First-principles data

We ran DFT-PBE on Pb$_2$CGe (P3m1, No. 156) (at 2 GPa) and found that its DOS within ~0.4 eV of E$_F$ is 0.365 states/eV per atom.
We ran DFT-PBE on V3Ti3Al2C4 (P3m1) (+1.5% shear strain between [0001] and [1-100]) and found that its DOS within ~0.4 eV of E$_F$ is 0.445 states/eV per atom, its energy difference ΔE with respect to the unstrained lattice is 1.162 meV per atom and its shearing stress (τ) is 2.098 GPa.
We ran DFT-PBE on Fe2Ga (Cmmm) and found that its DOS within ~0.4 eV of E$_F$ is 0.811 states/eV per atom and its largest local magnetic moment (spin contribution) is 1.938 μB.
We ran LAK on Mo$_2$WNbSe$_8$ (P3m1, No. 156) (at 8 GPa) and found that its DOS within ~0.4 eV of E$_F$ is 0.194 states/eV per atom.